formula	symmetry	method	volume [Å³ per atom]
monoclinic K2Tl8Se5	C2, no. 5	r²SCAN+rVV10	31